Calculated properties

GdY3Ni4 [Pm], 155Gd Mössbauer spectrum / DFT-r2SCAN / Gd Mössbauer isomer shift with respect to a source in SmPd3 0.06 mm/s / Gd quadrupole coupling constant -4.09 mm/s / electric field gradient Vzz at Gd -9.30 ×10²¹ V/m² / Gd quadrupolar asymmetry parameter ηQ 0.54
Mg3Rh3CuGa2 [P-62m, hexagonal] / DFT-r2SCAN / ε2 at 3 eV excluding the intraband (Drude) term 12 / ε2 at 5 eV excluding the intraband (Drude) term 8.7